Simulation summary

| compound | symmetry | case | theory | displacement of Ir from the lattice site [Å] |
|---|---|---|---|---|
| 3C-silicon carbide | No. 216 | Ir dopant on a Si site, q = +1 | r2SCAN meta-GGA | 0.00 |